Simulation summary

Calculations on a Zn atom (bonded to 4 O at 1.89 to 2.10 Å) in melt-quenched amorphous InGaZnO$_4$ (quench rate 3 K/ps) (defect-free, melt-quenched sample 3) with LAK on r2SCAN geometries (remark: such values missed their lab check; a learned potential made the glass) yield a quadrupole coupling C_Q of ⁶⁷Zn of 25.6 MHz.